At the DFT (PBEsol) level, AgGaSiS4 (space group I-4) shows a PBEsol orientation-averaged coefficient of linear thermal expansion α at room temperature in the full quasiharmonic approximation of 10.0 ×10⁻⁶ K⁻¹ and a proportion of the expansion from γ > 0 modes offset by γ < 0 modes at room temperature in PBEsol of 1 %.